Simulation summary

the fcc Cu Σ13 (510)[001] symmetric tilt grain boundary containing Mn (one solute per 0.98 nm² of GB, occupying the most loosely packed Cu site) was studied in r2SCAN (remark: this method missed its lab check), where its impurity segregation energy with respect to the substitutional position in bulk Cu (negative = attractive) equals -0.60 eV.